gas-phase dissociation ZnCl2(NMe3) → ZnCl2 + NMe3 / r2SCAN-D4//ωB97X-D3(BJ) (remark: not checked against measurements) / BDE(0 K): 1.09 eV
second transition state in the aqueous cleavage of the Zn-O bond of Zn(OH)(H2O)2-OIn(OH)2(H2O) (a cluster model of an oxide of In, Ga, Zn or Sn, such as IGZO or ITO) by oxalic acid, 3 further explicit waters, etchant at 1 mol/L, a path on which the metal first binds the new group; at this point: Zn-O forms / ωB97M-V/SMD//B3LYP-D4 (remark: the vibrations don't confirm a saddle) / Wiberg bond index (WBI) for the Zn-O bond to the departing group: 0.18 / IAO atomic charge at the Zn centre: 1.57 e / net atomic charge of the leaving O from IAO population analysis: -1.01 e
beta-Si3N4, interstitial Ti atom, charge +2, spin 1, about S6 symmetry, nucleus: Ti with 6 N at 2.39 Å, part of the defect and with the most spin / PBEsol on HSE06 geometries / net unpaired spin inside the atomic Voronoi polyhedron: 1.685 electrons
bare α-Al2O3(0001), C atom (in C3H9OSi; bonded to 3 H and Si; one of 2 alike) of reacted SiMe3(OMe) (split into C3H9OSi (on Al and O) and CH3 (on Al)), coverage 0.73 per nm² / PBEsol ΔSCF on r2SCAN+rVV10 geometries (remark: not checked against measurements; other products may be lower) / core-level C 1s binding-energy shift (relative to C bonded to 3 H and Si in gaseous SiMe3(OMe)): -0.38 eV
Co(CH3N(CH2)CH2CH2N(CH3)CH3) adsorbed on Si-terminated CoSi2(111) / rev-vdW-DF2 / carbon–carbon bond length in the adsorbate: 1.53 Å
gas-phase dissociative electron attachment e⁻ + InCl(NEt2) → InCl + NEt2⁻ / PBE0-D3(BJ)//ωB97X-D3(BJ) (remark: not checked against measurements) / reaction threshold energy from thermochemistry at 0 K: -0.03 eV
α-quartz SiO2 (P3221), interstitial Ag, charge +2, spin 1/2, about C2 symmetry, nucleus: O with 2 Si at 1.57 to 1.63 Å, 4.16 Å from the atom with the most spin, mean of 2 alike / HSE06 hybrid DFT / Fermi contact hyperfine coupling a_iso of ¹⁷O: -0.69 MHz / ¹⁷O dipolar hyperfine coupling T (A∥ = a_iso + 2T): -1.63 MHz / ¹⁷O CQ: -5.31 MHz / quadrupole asymmetry parameter: 0.12 / net unpaired spin inside the atomic Voronoi polyhedron: 0.009 electrons / integrated p spin density inside the atomic PAW sphere: 0.008 electrons
amorphous InGaZnO4 of low density (5.53 g/cm³), O atom (bonded to 2 In and 1 Ga; 2.77 Å from the defect) at an O vacancy holding one H (charge +1; as H on metal; the missing O was bonded to 1 In and 2 Ga; nearest metals Ga at 1.8 Å, Ga at 1.8 Å, In at 2.2 Å, Zn at 3.4 Å and In at 3.4 Å) / LAK on r2SCAN geometries (remark: such values missed their lab check; a learned potential made the glass; the sign means little, as η is near 1) / C_Q(¹⁷O): -3.59 MHz